Task: estimate the r2SCAN+rVV10 result for tetragonal Ir₂Hf (No. 141).
Answer: elastic shear modulus 132 GPa and elastic modulus 341 GPa

Q: What does r2SCAN give for monoclinic Zr₂HfO (No. 15)?
A: The elastic shear modulus is 71 GPa and the elastic modulus is 184 GPa.

Q: What does r2SCAN give for orthorhombic Zr₂HfN (No. 20)?
A: The elastic shear modulus is 73 GPa and the elastic modulus is 187 GPa.

Q: What does r2SCAN give for Pt7CdSb2 (I4/mmm)?
A: The elastic shear modulus is 54 GPa and the elastic modulus is 148 GPa.

Q: What does r2SCAN give for GaAlO3 (R-3)?
A: The elastic shear modulus is 127 GPa and the elastic modulus is 325 GPa.

Q: What does r2SCAN give for monoclinic Cu₄Gd₄Cs₂S₉ (No. 12)?
A: The elastic shear modulus is 30 GPa and the elastic modulus is 73 GPa.

Q: What does r2SCAN give for monoclinic Ta₃NdO₉ (No. 11)?
A: The elastic shear modulus is 93 GPa and the elastic modulus is 230 GPa.

Q: What does r2SCAN+rVV10 give for InSnS3 (P-31m)?
A: The elastic shear modulus is 11 GPa and the elastic modulus is 29 GPa.